Computed values

## amorphous Ga-Zn-O with Ga:Zn = 1:5, Zn atom (bonded to 3 O; 3.83 Å from the defect) at an O vacancy (charge 0; the missing O was bonded to 4 Zn; nearest metals Zn at 1.6 Å, Zn at 1.7 Å, Zn at 1.7 Å, Zn at 1.9 Å and Zn at 3.7 Å)
HSE06 on r²SCAN geometries results
remark: such values missed their lab check; a learned potential made the glass
⁶⁷Zn NMR quadrupolar coupling parameter C_Q: 59.2 MHz

## melt-quenched amorphous InGaZnO₄ (quench rate 3 K/ps), Zn atom (bonded to 4 O; 3.31 Å from the defect) at an O vacancy holding one H (charge -1; as H on metal; the missing O was bonded to 1 In, 1 Ga and 2 Zn; nearest metals Zn at 1.6 Å, Zn at 1.9 Å, Ga at 2.2 Å, In at 2.6 Å and Ga at 3.0 Å)
HSE06 on r²SCAN geometries results
remark: such values missed their lab check; a learned potential made the glass; metals trap two of the electrons, and in HSE06 such forms are almost never as stable as charge +1; the sign means little, as η is near 1
⁶⁷Zn NMR quadrupolar coupling parameter C_Q: 25.7 MHz

## non-crystalline In–Ga–Zn oxide with [In]:[Ga]:[Zn] = 1:3:2, Zn atom (bonded to 4 O at 1.97 to 2.03 Å), melt-quench model no. 7, without defects
LAK on r²SCAN geometries results
remark: such values missed their lab check; a learned potential made the glass
⁶⁷Zn NMR quadrupolar coupling parameter C_Q: 44.0 MHz

## amorphous In-Zn-O with In:Zn = 1:2, Zn atom (neighbours O at 1.93, 1.95, 1.96 and 2.05 Å; nearest metal Zn at 3.02 Å; 2.3 Å from the defect) at interstitial H (charge +1; as a hydroxyl; nearest metals Zn at 2.3 Å, In at 2.6 Å, In at 2.8 Å, In at 2.9 Å and Zn at 3.2 Å)
LAK on r²SCAN geometries results
remark: such values missed their lab check; a learned potential made the glass
⁶⁷Zn NMR quadrupolar coupling parameter C_Q: 16.8 MHz
electric field gradient asymmetry parameter: 0.48

## non-crystalline In–Ga–Zn oxide with [In]:[Ga]:[Zn] = 4:2:3, Zn atom (bonded to 4 O; 2.67 Å from the defect) at an O vacancy (charge 0; the missing O was bonded to 2 In and 1 Ga; nearest metals Ga at 1.4 Å, In at 1.8 Å, In at 2.3 Å, Zn at 2.7 Å and Zn at 3.4 Å)
HSE06 on r²SCAN geometries results
remark: such values missed their lab check; a learned potential made the glass
⁶⁷Zn NMR quadrupolar coupling parameter C_Q: 18.3 MHz

## amorphous In-Ga-Zn oxide (In:Ga:Zn = 5:1:6), Zn atom (bonded to 3 O; to 4 O without the defect; 3.18 Å from the defect) at an O vacancy holding two H (charge +2; as one H on metal and a hydroxyl; the missing O was bonded to 1 In, 1 Ga and 1 Zn; nearest metals Zn at 1.7 Å, Ga at 2.0 Å, In at 2.8 Å, Zn at 3.3 Å and Zn at 3.3 Å)
DFT (r2SCAN) results
remark: such values missed their lab check; a learned potential made the glass
⁶⁷Zn NMR quadrupolar coupling parameter C_Q: 50.2 MHz
electric field gradient asymmetry parameter: 0.51

## amorphous In-Zn-O with In:Zn = 1:3, Zn atom (bonded to 4 O at 1.90 to 2.08 Å), melt-quench model no. 2, without defects
HSE06 on r²SCAN geometries results
remark: such values missed their lab check; a learned potential made the glass
⁶⁷Zn NMR quadrupolar coupling parameter C_Q: -29.4 MHz

## amorphous In-Zn-O with In:Zn = 1:1, Zn atom (bonded to 4 O and 1 H; to 4 O without the defect; 1.81 Å from the defect) at interstitial H (charge -1; as H on metal; nearest metals Zn at 1.7 Å, Zn at 1.8 Å, In at 2.8 Å, Zn at 2.9 Å and Zn at 3.1 Å)
HSE06 on r²SCAN geometries results
remark: such values missed their lab check; a learned potential made the glass; usually not the lowest form at this charge
⁶⁷Zn NMR quadrupolar coupling parameter C_Q: 22.6 MHz

## non-crystalline In–Ga–Zn oxide with [In]:[Ga]:[Zn] = 5:1:3, Zn atom (bonded to 4 O at 1.89 to 2.00 Å), melt-quench model no. 1, without defects
r²SCAN with semicore states results
remark: such values missed their lab check; a learned potential made the glass
⁶⁷Zn NMR quadrupolar coupling parameter C_Q: 21.4 MHz

## non-crystalline In–Ga–Zn oxide with [In]:[Ga]:[Zn] = 1:1:4, Zn atom (bonded to 4 O; 3.50 Å from the defect) at an O vacancy (charge 0; the missing O was bonded to 1 In, 1 Ga and 1 Zn; nearest metals Ga at 1.4 Å, Zn at 1.5 Å, In at 2.8 Å, Ga at 3.3 Å and Zn at 3.5 Å)
DFT (r2SCAN) results
remark: such values missed their lab check; a learned potential made the glass; the sign means little, as η is near 1
⁶⁷Zn NMR quadrupolar coupling parameter C_Q: -17.1 MHz
electric field gradient asymmetry parameter: 1

## non-crystalline In–Ga–Zn oxide with [In]:[Ga]:[Zn] = 1:3:6, Zn atom (bonded to 4 O; 3.35 Å from the defect) at an O vacancy (charge +2; the missing O was bonded to 1 Ga and 3 Zn; nearest metals Zn at 2.1 Å, Zn at 2.4 Å, Ga at 2.5 Å, Ga at 2.9 Å and Zn at 3.2 Å)
DFT (r2SCAN) results
remark: such values missed their lab check; a learned potential made the glass; the structure isn't a minimum in HSE06; includes a lasting rearrangement of the glass
⁶⁷Zn NMR quadrupolar coupling parameter C_Q: 29.0 MHz
electric field gradient asymmetry parameter: 0.73

## non-crystalline In–Ga–Zn oxide with [In]:[Ga]:[Zn] = 1:2:1, Zn atom (bonded to 4 O and 1 H; to 4 O without the defect; 2.02 Å from the defect) at an O vacancy holding two H (charge 0; as two H on metals; the missing O was bonded to 1 In, 2 Ga and 1 Zn; nearest metals Zn at 1.9 Å, Ga at 2.0 Å, In at 2.2 Å, Ga at 3.0 Å and Ga at 3.2 Å)
DFT (r2SCAN) results
remark: such values missed their lab check; a learned potential made the glass; includes a lasting rearrangement of the glass; the sign means little, as η is near 1
⁶⁷Zn NMR quadrupolar coupling parameter C_Q: -22.9 MHz
electric field gradient asymmetry parameter: 1